DFT results

alpha-GeTe (R3m), (11-20) surface, 10.6 Å film by RPBE -> ionization potential 4.83 eV
zinc-blende InSb (F-43m), Mg substituting for In, 1 in 16 by DFT-PBE -> lattice constant a 6.629 Å, mean distance from the doped site to its 4 nearest neighbours 2.832 Å, change in volume per atom -0.477 %